First-principles data

crystal & space group & system & expt. & theory & remark & highest zone-center phonon [cm-1] \\
\hline
α-PbO2-type SnO2 & Pbcn & -1.5% uniaxial strain along [100] & unstrained SnO2 (rutile, P42/mnm): highest zone-centre phonon = 777 cm⁻¹ (single crystal, B2g mode) & r²SCAN & without LO-TO splitting & 747 \\